DFT results

crystal; space group; case; expt.; method; remark; result
LaCuAuGe2; I-4m2; (100) surface, 8.5 Å film; -; SevenNet-0 (machine-learned potential); -; surface formation energy 0.77 J/m²
copper(II) metasilicate; Pmma, no. 51; O-site Se (2-fold site), 1 of 18 replaced; -; HSE06+D3(BJ); "not the ground state; doubtful: it includes the strain energy of another functional's geometry"; energy of substitution 4.10 eV
VSnO2; R-3m, no. 166; Sn-site Pb, with 14.3% lead; -; optB86b-vdW+U; -; "DOS within ~0.4 eV of E_F 0.121 states/eV per atom; spin polarisation of the electronic states near the Fermi level 8.19 %; net spin magnetization integrated over the cell 13.73 Bohr magnetons; maximum site-projected spin moment 1.896 Bohr magnetons"
bixbyite In2O3; Ia-3; -; formation enthalpy = -221.3 kcal/mol (298 K); TM; doubtful: it includes the strain energy of another functional's geometry; heat of formation -1.75 eV/atom
Ga6NP5; C222, no. 21; neutral native P interstitial, 24-atom supercell; -; r2SCAN+D4; -; "calculated max. energy gap near E_F 0.449 eV; calculated occupied-unoccupied gap 0.449 eV"
Ru3Co3Ge2Si4; Amm2, no. 38; -; -; optB88-vdW; -; "DOS within ~0.4 eV of E_F 0.555 states/eV per atom; spin polarisation of the electronic states near the Fermi level 1.97 %; maximum site-projected spin moment 0.730 Bohr magnetons"
BaPdIn; P-62m, no. 189; -; -; SevenNet-0 (machine-learned potential); -; volume 28.0 A^3/atom
NaAlSi; P4/nmm, no. 129; neutral Na vacancy, 24-atom supercell, elemental reference states; -; r2SCAN; doubtful; energy of formation 1.16 eV
K2CdGeSe4; -; slab model of the (100) surface, slab thickness of about 8 Å, surface indexed in the ordered cell; -; PBEsol; -; IP 5.45 eV
RbBeCl3; Cmc21; (010) surface, 13.7 Å film; -; MS2; -; electron affinity 1.21 eV
ordered Ga0.6Al0.4P; Imm2, no. 44; (100) surface, 7.7 Å thick; -; TPSS; -; electron affinity 4.13 eV
Cr7Ge; Im-3m, no. 229; far configuration; -; WC; doubtful; "DOS within ~0.4 eV of E_F 0.806 states/eV per atom; spin polarisation of the electronic states near the Fermi level -21.59 %; net spin magnetization integrated over the cell 4.41 Bohr magnetons; maximum site-projected spin moment 1.072 Bohr magnetons"
Ta2AlC MAX phase; P63/mmc, no. 194; Al-site Co, 1 of 8 replaced; -; PET-OMat-S (machine-learned potential); -; energy of substitution 1.09 eV
Nb2Ti3C5; R-3m; neutral C vacancy (site 2 of 3), 40-atom cell, from the pure elements; -; BEEF-vdW; doubtful: it includes the strain energy of another functional's geometry; energy of formation 0.66 eV
GaAl2P2Sb; I-4m2, no. 119; (100) surface, 8.0 Å thick; -; PBEsol; -; surface formation energy 0.73 J/m²
Y2ZrN3; I4/mmm; neutral Zr vacancy, 30-atom cell, from the pure elements; -; r2SCAN; -; energy of formation 3.63 eV